With DFT-r2SCAN, we obtain for an O atom (bonded to 1 In and 2 Ga; 3.06 Å from the defect) at an O vacancy holding one H (charge +1; as H on metal; the missing O was bonded to 2 Ga and 1 Zn; nearest metals Ga at 1.8 Å, Ga at 2.1 Å, Zn at 2.7 Å, In at 3.6 Å and In at 3.9 Å) in low-density amorphous InGaZnO₄ (5.24 g/cm³) (remark: not checked against measurements; a learned potential made the glass; without the cell's charged background, about 0.2 eV higher per unit of positive charge; with the core hole its sign may differ) an O 1s XPS binding energy shift (initial-state approximation) referenced to the mean of all O sites in the defect-free film of 0.10 eV and an O 1s binding energy shift in the initial-state approximation, relative to the same atom without the defect of -0.09 eV.
With transition-state theory with Eckart tunneling on PBE0-D3(BJ)//ωB97X-D3(BJ), we obtain for the gas-phase proton-transfer reaction MoOCl₄ + CH₃OH → MoO(CH₃O)Cl₃ + HCl (remark: the same calculation in ωB97M-V missed its lab check on rates) a log10 rate constant (cm3 molecule-1 s-1, 100 °C, high-P limit) of -14.7, a log10 rate constant (cm3 molecule-1 s-1, 200 °C, high-P limit) of -14.6, a log10 rate constant (cm3 molecule-1 s-1, 300 °C, high-P limit) of -14.5 and a log10 rate constant (cm3 molecule-1 s-1, 400 °C, high-P limit) of -14.3.
With DD-RSH-CAM, we obtain for potassium replacing yttrium in cubic yttrium oxide [Ia3̄, cubic] (at the 8a Wyckoff position with 6 O nearest neighbours, average distance 2.28 Å) a highest stable defect charge state of 2 e and a lowest stable charge state q of -2 e.
Calculations on wz-Al₀.₇₅Sc₀.₂₅N with O impurities on 12.5% of anion lattice sites, compensated by vacancies on 4.17% of cation lattice sites (zero stress, one Al₃₄Sc₁₂N₄₂O₆ SQS supercell, coherent switching path through the planar layered-hexagonal structure) with DFT-r2SCAN (remark: not checked against measurements) yield a ferroelectric switching energy barrier of 129.2 meV per formula unit and a total energy change on polarization reversal with the dopant configuration frozen of 23.6 meV per formula unit.
With ωB97X-D3(BJ), we obtain for gaseous AlMe2(nBu) (name: butyldimethylaluminium) a center-to-ligand d_min(Al–C) of 1.960 Å, a longest Al–C distance from the central atom to a ligand of 1.965 Å, a θ_min(C–Al–C) of 119 ° and a maximum C-Al-C angle of 121 °.
Calculations on one W atom on free-standing pristine hexagonal bilayer SiO2 with RPBE on r2SCAN+rVV10 geometries (remark: the same calculation in r2SCAN+rVV10 missed its lab check; a lower site may be missing) yield a binding strength at the deepest site, measured from the isolated atom (positive if bound) of 0.67 eV.
Calculations on a complex of nitrogen replacing oxygen and interstitial hydrogen in monoclinic zirconia [P2₁/c, monoclinic] (charge +1, spin 1/2, on the O site with 3 Zr at a mean 2.09 Å, about C1 symmetry, nucleus: O with 3 Zr at 2.05 to 2.20 Å, 2.64 Å from the atom with the most spin) with DFT-HSE06 (remark: this charge is never the stable one) yield a ¹⁷O isotropic hyperfine coupling constant of -18.3 MHz, an anisotropic part b of the ¹⁷O hyperfine interaction (A∥ = a_iso + 2b) of -10.7 MHz, a local spin population from Voronoi analysis of 0.063 electrons, a spin-up minus spin-down s occupation in the atom's PAW sphere of 0.003 electrons and a p contribution to the site's PAW-sphere spin magnetisation of 0.055 electrons.
Calculations on In on Si's site in Si2CN4 [Aea2] with r2SCAN with HSE06 band edges + a polaron self-interaction correction (remark: the host's gap may be too narrow; this method missed its lab check) yield a (0/−1) thermodynamic transition level above the valence band edge of 1.28 eV and a (0/−1) thermodynamic transition level below the conduction band edge of 4.49 eV.
Calculations on the reaction PhSH → SPh* + H* (by S-H scission, opening one of the surface's Si-O bonds; PhSH = benzenethiol) on a-SiO₂ (4.1 OH/nm²) (10 Pa gas pressure, 1.45 nm² cell) with transition-state theory on ωB97M-V//r2SCAN+rVV10 (remark: r2SCAN+rVV10 missed its lab check on sticking probabilities; one patch of a glass that a learned potential made; the slab has a lower form; with estimated vibrations) yield a log10 of the rate constant from the adsorbed state in s⁻¹ at 250 °C of -4.3.
Calculations on H_O (one H on an O site) in amorphous In-Ga-Zn oxide with In:Ga:Zn = 2:3:1 (average, 7 sites, each with 1 In + 2 Ga around it) with DFT-HSE06 (remark: a learned potential made the glass; not checked against measurements; in r2SCAN it would probably ionise first at some sites) yield an Ea,min of the single hop from H on metal to hydroxyl, q = +1 of 1.21 eV.
With DFT-r2SCAN, we obtain for interstitial K in diamond cubic Si [Fd-3m] (in the lowest form on its migration path) (remark: this method missed its lab check) a principal value of the isotropic elastic dipole tensor, P, for q = +1 and EF = E_VBM (positive = expansive) of 16.6 eV.
With r2SCAN+rVV10, we obtain for polar orthorhombic (space group No. 29) Hf₀.₅Zr₀.₅O₂ co-substituted with Gd (3.12% of cation sites) and Ga (3.12% of cation sites) plus compensating O-site vacancies (1.56% of O sites) (σ = 0, Hf₁₅Zr₁₅GdGaO₆₃ SQS (one configuration), monodomain, direction 1 = longest axis, direction 3 = +P defined from the fluorite structure) an e33 (clamped-ion) of 0.60 C/m², an e33 (internal-strain contribution) of -1.87 C/m² and an elastic constant C33 without internal-strain relaxation of 439 GPa.
With rev-vdW-DF2, we obtain for Cl in place of one N atom in the top plane of the TiN(100) surface (structural relaxation displaces chlorine from the site) (remark: run without spin, though it may be magnetic) a Δz of Cl from the topmost clean-surface atoms (positive outward) of 1.46 Å, a displacement Δr of Cl from its nominal lattice site of 1.46 Å, a Cl–Ti nearest-neighbour distance of 2.74 Å, a Cl–N nearest-neighbour distance of 3.31 Å, a net Bader charge of Cl of -0.76 e and a largest shift in a host atom's position of 0.13 Å.
Calculations on oxygen vacancy near the a-Al₂O₃/a-In₃GaZn₂O₈ interface (layer: amorphous Al₂O₃, distance from interface 1: 4.2 Å, bonded atoms: 3 Al) with DFT-HSE06 (remark: one site in one model; one charge is only metastable; not converged with the cell's size; a lower structure may be missing; this method missed its lab check; includes rebonding) yield a ΔQ (+2/0) of 15.2 amu^½ Å.
With harmonic transition-state theory on optB88-vdW//rev-vdW-DF2, we obtain for the reaction WHCl5* → WCl5* + H* on W(110) (remark: the same calculation in rev-vdW-DF2 missed its lab check on barriers; a pose with a barely broken bond is lower; the saddle is mainly another motion than the bond's breaking) a log10 of the rate constant of the forward reaction in s⁻¹ at 200 °C of 13.0, a log10 of the rate constant of the forward reaction in s⁻¹ at 300 °C of 13.0 and a log10 of the rate constant of the forward reaction in s⁻¹ at 400 °C of 13.0.
Calculations on an O atom (bonded to 1 In and 3 Zn; 3.91 Å from the defect) at interstitial H (charge -1; as H on metal; nearest metals Zn at 1.8 Å, Zn at 1.9 Å, In at 2.1 Å, Zn at 2.9 Å and Zn at 3.0 Å) in amorphous indium-zinc oxide (1:3 In:Zn) with LAK on r2SCAN geometries (remark: such values missed their lab check; a learned potential made the glass; usually not the lowest form at this charge) yield a C_Q (e²qQ/h) of ¹⁷O of 3.28 MHz.